Calculated properties

PBEsol predicts that TiCoRhSi (space group Cmme) (1 + 1 superlattice) has an average distance from Co to its 12 nearest neighbors of 2.588 Å. PBEsol gives CoIrNiPtCu6 (space group Pm) (1 + 1 superlattice) an average distance from Co to its 12 nearest neighbors of 2.565 Å and an average distance from Ir to its 12 nearest neighbors of 2.570 Å.